AsLa$_2$Pt$_3$ in Fmmm
functional: DFT (r2SCAN)
volume: 22.8 Å³ per atom

Ir$_8$Ni in I4/mmm
functional: DFT (r2SCAN)
volume: 13.9 Å³ per atom

AlMo$_{14}$Nb in Cmmm
functional: DFT (r2SCAN)
volume: 15.7 Å³ per atom

BBr$_6$P in Pnma
functional: r²SCAN+rVV10
volume: 29.1 Å³ per atom

Ga$_2$LaNi$_2$ in Fddd
functional: DFT (r2SCAN)
volume: 17.7 Å³ per atom

In$_3$La$_3$Mg in C2/m
functional: DFT (r2SCAN)
volume: 31.2 Å³ per atom

Au$_8$BiCa$_3$ in P3m1
functional: DFT (r2SCAN)
volume: 21.3 Å³ per atom

AsBa$_3$Ga in C2/m
functional: r²SCAN+rVV10
volume: 37.4 Å³ per atom